Computed values

Q: What does r2SCAN give for tetragonal Al2AuAgTe4 (space group I-4)?
A: The net magnetic moment is 0.0 μB per atom.

Q: What does PBEsol give for hexagonal TlHgCa (space group P-6m2)?
A: The net magnetic moment is 0.0 μB per atom.

Task: estimate the r2SCAN result for Rb2NaBiF6 (space group P21/c).
Answer: net magnetic moment 0.0 μB per atom

Task: estimate the r2SCAN result for rhombohedral Ga4Ni5Nb (space group R-3m) (remark: the magnetic order is undecided).
Answer: net magnetic moment 0.0 μB per atom